Calculated properties

monoclinic Sr$_{3}$In$_{2}$As$_{4}$ [No. 12], neutral missing strontium atom (5-fold site), 27-site supercell / HSE06 / theoretical largest energy gap near the Fermi level 0.599 eV / theoretical E$_{LUMO}$ − E$_{HOMO}$ 0.000 eV
orthorhombic Zn$_{3}$S$_{2}$Se [No. 36], indium dopant on a zinc site (site 3 of 3), x_In = 16.7% / BLYP / theoretical largest energy gap near the Fermi level 0.950 eV / theoretical E$_{LUMO}$ − E$_{HOMO}$ 0.000 eV
monoclinic Mg$_{3}$CdZn$_{3}$O$_{7}$ [No. 8], neutral missing magnesium atom (site 1 of 3), 28-site supercell / HSEsol (remark: doubtful) / theoretical largest energy gap near the Fermi level 0.884 eV
monoclinic InGa$_{2}$AlSb$_{4}$ [No. 5], cadmium dopant on an indium site, 1 of 6 replaced / HSE06 / theoretical largest energy gap near the Fermi level 0.634 eV / theoretical E$_{LUMO}$ − E$_{HOMO}$ 0.000 eV
triclinic AgGa$_{2}$S$_{3}$I [No. 1] / evGW0@r²SCAN / theoretical largest energy gap near the Fermi level 2.564 eV / theoretical E$_{LUMO}$ − E$_{HOMO}$ 2.564 eV
trigonal MgCd$_{5}$S$_{5}$Se [No. 156], antimony dopant on a selenium site, 1 of 4 replaced / HSE06 (remark: doubtful: the k-mesh, or the interpolation on it, may be too coarse) / theoretical largest energy gap near the Fermi level 0.760 eV / total spin magnetic moment of the cell 0.000 μ_B / largest atomic spin magnetic moment 0.000 μ_B
trigonal In$_{5}$Ga$_{2}$AlN$_{8}$ [No. 156], oxygen dopant on a nitrogen site (site 2 of 8), 1 of 24 replaced / HSE06 / theoretical largest energy gap near the Fermi level 0.491 eV / theoretical E$_{LUMO}$ − E$_{HOMO}$ 0.000 eV
Gd$_{2}$Ti$_{2}$O$_{7}$ pyrochlore, yttrium dopant on a gadolinium site, 1 of 8 replaced / HSE06 / theoretical largest energy gap near the Fermi level 4.468 eV / theoretical E$_{LUMO}$ − E$_{HOMO}$ 4.468 eV / total spin magnetic moment of the cell 49 μ_B / largest atomic spin magnetic moment 6.911 μ_B [measured: undoped Gd2Ti2O7 (cubic pyrochlore, Fd-3m): band gap = 3.5 eV]
Ga6PAs2Sb3 [Cm], neutral Sb vacancy (site 2 of 3), 36-atom cell / HSE06 / theoretical largest energy gap near the Fermi level 0.648 eV / theoretical E$_{LUMO}$ − E$_{HOMO}$ 0.000 eV
trigonal SrInP [No. 156], neutral missing indium atom, 27-site supercell / r²SCAN+rVV10 / theoretical largest energy gap near the Fermi level 0.999 eV / theoretical E$_{LUMO}$ − E$_{HOMO}$ 0.000 eV
trigonal YAgS$_{2}$ [No. 156], neutral sulfur-on-silver antisite, 36-site supercell / AM05 (remark: doubtful: the moment doesn't fit the electron count, so bands are partly filled on this k-mesh) / theoretical largest energy gap near the Fermi level 1.884 eV / theoretical E$_{LUMO}$ − E$_{HOMO}$ 0.000 eV
tetragonal TiS$_{2}$ [No. 141], aluminum dopant on a titanium site, 1 of 8 replaced / HSE06 / theoretical largest energy gap near the Fermi level 0.385 eV / theoretical E$_{LUMO}$ − E$_{HOMO}$ 0.000 eV [measured: undoped TiS2 (C6 (CdI2 type), P-3m1): optical gap = 0.7 eV (298 K, near-stoichiometric, slightly Ti-rich)]
cubic SiO$_{2}$ [No. 229], neutral missing oxygen atom (site 1 of 2), 24-site supercell / HSE06 / theoretical largest energy gap near the Fermi level 6.664 eV / theoretical E$_{LUMO}$ − E$_{HOMO}$ 6.664 eV [measured: undoped SiO2 (amorphous, fused silica): band gap = 9.0 eV (298 K)]
Ba5Bi2O2 [P4/mmm], neutral Bi vacancy (12-fold site), 36-atom cell / HSE06 (remark: doubtful: the moment doesn't fit the electron count, so bands are partly filled on this k-mesh) / theoretical largest energy gap near the Fermi level 0.449 eV / theoretical E$_{LUMO}$ − E$_{HOMO}$ 0.000 eV / total spin magnetic moment of the cell 0.500 μ_B / largest atomic spin magnetic moment 0.008 μ_B
orthorhombic InBiTe [No. 62], antimony dopant on a tellurium site, x_Sb = 25% / HSE06 / theoretical largest energy gap near the Fermi level 0.643 eV / theoretical E$_{LUMO}$ − E$_{HOMO}$ 0.000 eV
wurtzite ZnO, palladium dopant on a zinc site, 1 of 18 replaced / PBEsol / theoretical largest energy gap near the Fermi level 0.233 eV / theoretical E$_{LUMO}$ − E$_{HOMO}$ 0.000 eV [measured: undoped ZnO (P63mc): band gap = 3.37 eV (300 K)]